Fe6NiGe [P4/mmm]; DFT (PBEsol); net magnetic moment μ: 1.77 μB/atom
Co2PtCu8 [C2/m]; DFT (PBEsol); net magnetic moment μ: 0.28 μB/atom
RbCrSe2 [R-3m]; r2SCAN meta-GGA; directionally averaged hole effective mass (harmonic mean): 0.730 m0; largest single-site spin moment (m_max): 2.965 μ_B
C6H18N8O6S2 [P-1]; rVV10 (remark: doubtful: the cell isn't fully relaxed); effective mass of electrons: 2.24 m0
Cs2InH5 [P4/mmm]; HSE06 hybrid DFT; formation enthalpy: -0.10 eV atom⁻¹
Ru5Co2 [C2/m], 120° spin spiral; DFT (PBEsol); mean nearest-neighbour (NN) spacing: 2.558 angstrom
ordered Ca2IrRhAl0.5Ga0.5 [C2]; r2SCAN meta-GGA; DOS near EF (about ±0.2 eV): 0.383 states/eV per atom
Sr3In3Ge2TaO14 [P321]; r2SCAN meta-GGA; volume: 14.9 A^3/atom
K2CdSnCl6 [R3]; r2SCAN meta-GGA; directionally averaged hole effective mass (harmonic mean): 0.949 m0; GH: 7.98 GPa; VRH Young's modulus: 21.88 GPa; C11: 45.32 GPa; C12: 28.92 GPa
ordered Pt3In0.5Al0.5 [P4/mmm]; r2SCAN meta-GGA; volume: 15.5 A^3/atom
As2SeTe2 [R-3m]; optB88-vdW (remark: doubtful); directionally averaged hole effective mass (harmonic mean): 0.255 m0
MgCuSn2Sb4 [I-4]; DFT (PBEsol); DOS near EF (about ±0.4 eV): 0.345 states/eV per atom